Computed values

| Compound | Symmetry | Theory | Formation energy [eV/atom] |
|---|---|---|---|
| CaFe2ScN3 | Pmmm | DFT-r2SCAN | -0.86 |